1. Hf₃GeC in Cmcm, no. 63: Ziman's formula (on r2SCAN's electron-phonon coupling, with PBEsol's spin-orbit correction) temperature coefficient of the phonon-limited resistivity at room temperature (r2SCAN, with any spin-orbit correction) 0.379 % per K
2. chalcopyrite magnesium germanium diarsenide, temperature: 300, mass of: Mg, mass: 72.6: Boltzmann equation in r2SCAN, with Mg's mass set to 72.6 orientation-averaged phonon thermal conductivity at room temperature from the Boltzmann transport equation using r²SCAN and a modified mass for one element 11.96 W m-1 K-1, largest principal value of the r2SCAN BTE lattice thermal conductivity tensor at room temperature with the mass of one element artificially altered 12.15 W m-1 K-1, minimum over directions of the lattice thermal conductivity κl at room temperature from r2SCAN Boltzmann transport with mass substitution on one element 11.87 W m-1 K-1, ratio of κph along the most conductive direction to that along the least conductive at room temperature with one element assigned a different mass (Boltzmann transport, r²SCAN meta-GGA) 1.02, κ_lat (avg., isotopically pure, 300 K, r2SCAN-BTE, mass of one element modified) 12.29 W m-1 K-1, mean fractional linewidth ⟨Γ/ω⟩ at room temperature from the phonon BTE (r2SCAN, one element assigned a different mass) 0.78 %
3. AgZn3InS5 in P1: strained cells' levels (r2SCAN, without spin-orbit coupling) hole deformation potential 2.1 eV
4. sodium manganese trichloride in R3̄, no. 148: r2SCAN+U+rVV10 (remark: the magnetic order is undecided) total magnetic moment per atom 0.00 μB/atom
5. TaNi₅Cu₂ intermetallic in I4/mmm, no. 139: r2SCAN cell volume per atom 11.5 Å^3/atom
6. magnesium cadmium sulfide Mg₅CdS₆ in C2/m, no. 12: r2SCAN bulk modulus K 80 GPa
7. calcium cadmium oxide CaCdO₂ in P4/mmm, no. 123, (001) facet: r2SCAN E_surf 0.81 J m⁻²
8. zinc carbodiimide in I4̄2d, no. 122: HSE06 heat of formation -0.09 eV atom⁻¹
9. YIr2P in I41/amd, gap: HSE06, wavelength: 365, period: 100, width: 30, height: 150: Meep, on PBEsol extinction ratio of the wire-grid polariser at a wavelength of 365 nm 28.7 dB, pass-axis transmittance of the wire grid at 365 nm 65 %
10. vanadium molybdenum boride VMo₅B₄ in P4/m, no. 83: anisotropic Eliashberg theory in r2SCAN anisotropic Eliashberg Tc (r2SCAN, with any spin-orbit correction) 3.6 K
11. (001)-oriented protactinium(V) chloride surface in C2/c, no. 15: r2SCAN+rVV10 E_surf 0.17 J m⁻²
12. copper indium sulfide Cu₂InS₃ in Cc, no. 9, temperature: 300, mass of: In, mass: 63.5: Boltzmann equation in r2SCAN, with In's mass set to 63.5 mean fractional linewidth ⟨Γ/ω⟩ at room temperature from the phonon BTE (r2SCAN, one element assigned a different mass) 2.12 %, off-diagonal share of the phonon thermal conductivity at room temperature from r2SCAN Boltzmann transport with one atomic species assigned a different mass 1.79 %, relative weight of four-phonon processes in the scattering of heat-conducting phonons at room temperature after changing the mass of one atomic species (r2SCAN Boltzmann transport) 17.4 %, mean free path Λ50 at which the normalized cumulative κ_lat reaches 0.5 (r²SCAN BTE, one element's mass modified, T = 300 K) 208.8 nm
13. titanium tin oxide Ti₃Sn₇O₂₀ in Cmmm, no. 65: Boltzmann equation in r2SCAN proportion of κL due to wave-like phonon tunnelling at room temperature (Boltzmann equation, r2SCAN) 5.15 %, r2SCAN Boltzmann-transport lattice thermal conductivity anisotropy (highest/lowest direction) at room temperature 1.28, smallest principal value of the lattice thermal conductivity tensor at room temperature from the Boltzmann transport equation with r²SCAN 14.57 W m-1 K-1, average relative linewidth ⟨Γ/ω⟩ at room temperature from the r2SCAN phonon Boltzmann equation 1.45 %, average lattice thermal conductivity at room temperature (r2SCAN) 16.2 W m-1 K-1
14. copper vanadium oxide Cu₁₁V₆O₂₆ in P1̄, no. 2: Boltzmann equation in r2SCAN+U relative contribution of phonon coherences to the lattice thermal conductivity at room temperature (BTE, r2SCAN+U) 32.90 %, r2SCAN+U BTE mode-averaged phonon linewidth normalized by frequency at room temperature 3.86 %
15. hafnium zirconium oxide Hf₂Zr₂O in P4/mmm, no. 123: r2SCAN, with independent particles extinction coefficient k of the film at 193 nm 1.88, thin-film refractive index (n) at λ = 193 nm 1.13, film thickness required to reach an optical density of 3 at 193 nm 60 nm
16. zinc chromium fluoride ZnCrF₅ in P1̄, no. 2: r2SCAN+U (remark: the magnetic order is undecided) highest magnetic moment on any atom 2.40 μB, μ0M 0.41 T, ferromagnetic stabilization energy relative to the lowest competing magnetic order 0.0 meV per magnetic atom
17. TiZrCa₂Ge₂O₁₀ in P1̄, no. 2: r2SCAN calculated density 4.31 g/cm³, decomposition energy (negative if stable) 5 meV/atom, energy of cohesion 6.09 eV atom⁻¹
18. half-Heusler PdYSb: r2SCAN+rVV10 shear modulus μ 49 GPa, Young modulus 127 GPa
19. double perovskite OsNd₂LiO₆: r2SCAN heat of formation -2.67 eV atom⁻¹
20. palladium silver sulfide PdAg₂S in Cmcm, no. 63: r2SCAN+rVV10 total magnetic moment per atom 0.00 μB/atom
21. monoclinic HfO2 in P21/c: AMSET (on r2SCAN's bands) μe in the photodiode 23.2 cm2/V·s, hole mobility in the photodiode 10.5 cm2/V·s
22. thallium protactinium oxide TlPaO₃ in Pm3̄m, no. 221: r2SCAN total magnetic moment per atom 0.00 μB/atom
23. strontium indium phosphide Sr₃InP₃ in Pnma, no. 62: HSE06 computed direct band gap 1.43 eV
24. ZrAuIn intermetallic in P6̄2m, no. 189: r2SCAN calculated density 10.94 g/cm³, decomposition energy (negative if stable) 118 meV/atom, energy of cohesion 4.34 eV atom⁻¹, density of states at the Fermi level 0.57 per eV per atom